Simulation summary

RPBE predicts that a single Mn adatom on the adsorbate-free W-terminated WC(0001) face (unreacted with the surface) (remark: the same calculation in r2SCAN+rVV10 missed its lab check) has an adsorption energy relative to the isolated gas-phase atom (positive = exothermic) of 2.56 eV.
r2SCAN+rVV10 gives a single Zn adatom on bare C54-TiSi2(001) (including any reaction with the surface) (remark: this method missed its lab check; may include a change of the surface itself; it reacts with the surface, and a lower structure may well be missing; the thin slab distorts; the surface is metastable, as it has a lower form) an adsorption energy relative to the isolated gas-phase atom (positive = exothermic) of 1.83 eV.